First-principles data

When rhombohedral In$_{2}$Al$_{5}$As$_{4}$Bi$_{3}$ [R3m] (under uniaxial strain of +1.6% in the [1$\bar{1}$00] direction) is calculated with HSE06, the mean atomic volume is 28.4 Å³/atom.